First-principles data

When AgPuO$_{4}$ in C2/m is calculated with r2SCAN+U, the electrons per atom (filled shells, Ag 4d) is 9.5, the band centre from the Fermi level (filled shells, Ag 4d) is -2.85 eV, the electrons per atom (filled shells, Pu 6d) is 1.5, the band centre from the Fermi level (filled shells, Pu 6d) is -4.30 eV, the electrons per atom (filled shells, Pu 5f) is 4.8 and the band centre from the Fermi level (filled shells, Pu 5f) is -2.48 eV.
We ran r2SCAN+rVV10 shifted to the HSE06 gap on C13H11N in P21 and found that its refractive index at long wavelengths is 1.88, its electronic permittivity is 3.54, its refractive index at 589 nm is 1.95, its birefringence at long wavelengths is 0.407, its birefringence at 589 nm is 0.478 and its Abbe number is 17.
When Zr$_{2}$CrCoIr$_{2}$Al$_{2}$ in P-4m2 is calculated with r2SCAN meta-GGA, the interband ε2 (3 eV) is 18 and the interband ε2 (5 eV) is 14.
When CsNpF$_{6}$ in R-3 is calculated with r2SCAN meta-GGA, the magnetisation is 0.15 T.
We ran r2SCAN+rVV10 on MnTaSe$_{4}$ in P2/m and found that its mean Bader charge (Mn) is 1.16 e, its mean Bader charge (Ta) is 1.89 e and its mean Bader charge (Se) is -0.76 e.
We ran r2SCAN meta-GGA on La$_{4}$NiIn in P2$_{1}$/m and found that its net magnetic moment is 0.1 μB per atom.
We ran r2SCAN + SOC on Ba$_{2}$P$_{2}$O$_{7}$ in Amm2 and found that its valence spin splitting is 0.00 meV and its conduction spin splitting is 0.00 meV.
We ran r2SCAN meta-GGA on MnNiGe in P-62m and found that its permittivity at 633 nm (ε1) is 2.8 and its permittivity at 633 nm (ε2) is 18.
When ordered SrAu$_{2}$Sn$_{1.5}$Ge$_{0.5}$ in P-4m2 is calculated with r2SCAN meta-GGA, the plasma frequency is 4.67 eV, the rms Fermi velocity is 7.33 ×10⁵ m/s, the resistivity times mean free path is 17.4 ×10⁻¹⁶ Ω m², the lowest plasma frequency is 3.61 eV, the highest plasma frequency is 5.11 eV and the resistivity times mean free path along best axis is 14.3 ×10⁻¹⁶ Ω m².
When CsTl$_{2}$(CO$_{3}$)$_{2}$ in P-1 is calculated with r2SCAN meta-GGA, the states at the Fermi level per eV per atom of its element (Tl 6s) is 0.29, the states at the Fermi level per eV per atom of its element (Tl 6p) is 0.041, the states at the Fermi level per eV per atom of its element (C 2p) is 0.007 and the states at the Fermi level per eV per atom of its element (O 2p) is 0.14.
We ran r2SCAN meta-GGA on Sc$_{3}$TiNi$_{4}$ in P4/mmm and found that its formation energy is -0.4 eV per atom.
We ran r2SCAN+rVV10 on Tl2NbOCl5 in I4mm and found that its mean Bader charge (Tl) is 0.81 e, its mean Bader charge (Nb) is 2.52 e, its mean Bader charge (O) is -0.93 e and its mean Bader charge (Cl) is -0.64 e.
When orthorhombic SnSe in Pnma is calculated with r2SCAN+rVV10, the electrons per atom (filled shells, Sn 5s) is 1.8, the band centre from the valence band top (filled shells, Sn 5s) is -5.85 eV, the electrons per atom (filled shells, Sn 5p) is 1.9, the electrons per atom (filled shells, Se 4p) is 4.5 and the band centre from the valence band top (filled shells, Se 4p) is -2.85 eV.
We ran r2SCAN meta-GGA on Mg$_{8}$Ir$_{2}$In in Cm and found that its unscreened plasma energy of free electrons is 4.12 eV, its least unscreened plasma energy over polarisations is 3.78 eV, its lowest plasmon is 12.56 eV, its plasmonic quality −ε1/ε2 at 633 nm is 0.47, its sunlight absorbed by an opaque piece is 31 % and its daylight through a 10 nm film is 24 %.
When RaGdAgTe3 in Cmcm is calculated with r2SCAN+rVV10, the electron mass (along a) is 0.29 m_e, the electron mass (along b) is 0.94 m_e and the electron mass (along c) is 2.3 m_e.
When Mg(BF$_{4}$)$_{2}$ in C2/c is calculated with r2SCAN+rVV10, the hole mass (at 7° from the normal to the bc plane) is 20 m_e and the hole mass (along b) is 43 m_e.
When the 121Sb Mössbauer spectrum of CaPd2SbH in Cmcm is calculated with r2SCAN meta-GGA, the isomer shift against InSb (Sb) is 1.78 mm/s, the quadrupole coupling (Sb) is -1.12 mm/s, the field gradient Vzz (Sb) is 2.56 ×10²¹ V/m² and the field gradient's asymmetry (Sb) is 0.60.
As measured, Ti2O3F (rutile, P42/mnm) has a density of 4.26 g/cm³ (X-ray density, X-ray cell). When Ti$_{2}$O$_{3}$F in Pmn2$_{1}$ is calculated with r2SCAN+U, the density is 4.11 g/cm³.
When TlCoOsO$_{6}$ in P312 is calculated with r2SCAN+U, the sizes of spin moments (with spin-orbit coupling, Os) is 0.39 μB and the net spin moment (with spin-orbit coupling) is 0.89 μB per formula unit.
When NbW$_{7}$ in P4/mmm is calculated with r2SCAN meta-GGA, the interband ε2 (3 eV) is 20 and the interband ε2 (5 eV) is 21.
We ran r2SCAN meta-GGA on CaZn$_{2}$(OH)$_{6}$·2H$_{2}$O in P2$_{1}$/c and found that its electrons per atom (filled shells, Zn 3d) is 9.9, its band centre from the valence band top (filled shells, Zn 3d) is -3.59 eV, its electrons per atom (filled shells, O 2p) is 5.2, its band centre from the valence band top (filled shells, O 2p) is -2.69 eV, its electrons per atom (filled shells, H 1s) is 0.3 and its band centre from the valence band top (filled shells, H 1s) is -5.84 eV.
We ran r2SCAN meta-GGA on Cu$_{9}$ZnAl$_{2}$ in P4/mmm and found that its volume is 12 Å³ per atom.
We ran r2SCAN+U on orthorhombic ErCoO$_{3}$ and found that its shear modulus is 115 GPa, its Young's modulus is 296 GPa, its Poisson ratio is 0.28, its density is 9.08 g/cm³, its hydrostatic bulk modulus is 229 GPa and its universal anisotropy index is 0.30.
We ran HSE06 hybrid DFT on ZnInAsSe in R3m and found that its calculated band gap is 1.0 eV.
We ran r2SCAN meta-GGA on Ba$_{3}$YSn$_{2}$O$_{9}$ in P-3m1 and found that its mean Bader basin volume (Ba) is 23.0 Å³, its mean Bader basin volume (Y) is 11.6 Å³, its mean Bader basin volume (Sn) is 9.6 Å³ and its mean Bader basin volume (O) is 14.1 Å³.
When Pd$_{13}$Te$_{3}$ in Fd-3m is calculated with r2SCAN meta-GGA, the mean Bader basin volume (Pd) is 16.0 Å³ and the mean Bader basin volume (Te) is 17.8 Å³.
When YGeTe$_{4}$ in Cmc2$_{1}$ is calculated with r2SCAN+rVV10, the volume is 32 Å³ per atom.
When Ag$_{3}$ZnAl$_{2}$ in Imma is calculated with r2SCAN meta-GGA, the interband ε2 (0.5 eV) is 66, the interband ε2 (0.75 eV) is 38, the interband ε2 (1 eV) is 51, the interband ε2 (1.25 eV) is 38, the interband ε2 (1.5 eV) is 27 and the interband ε2 (2 eV) is 17.
When ScHf$_{3}$Ge$_{4}$ in Pm is calculated with r2SCAN meta-GGA, the colour CIELAB (L*) is 74, the colour CIELAB (a*) is 2, the colour CIELAB (b*) is 3 and the colour CIELAB (C*) is 4.
We ran HSE06 hybrid DFT on CaCoSi$_{2}$O$_{6}$ pyroxene and found that its calculated band gap is 4.8 eV.
We ran r2SCAN+U shifted to the HSE06 gap on MnAl2Sb2(PO4)6 in P21/c and found that its refractive index at long wavelengths is 1.63, its electronic permittivity is 2.65, its refractive index at 589 nm is 1.64, its birefringence at long wavelengths is 0.014, its birefringence at 589 nm is 0.014 and its Abbe number is 63.
We ran r2SCAN+U on BaCuOsO$_{5}$ in C2/c and found that its mean Bader charge (Ba) is 1.65 e, its mean Bader charge (Cu) is 0.92 e, its mean Bader charge (Os) is 2.69 e and its mean Bader charge (O) is -1.05 e.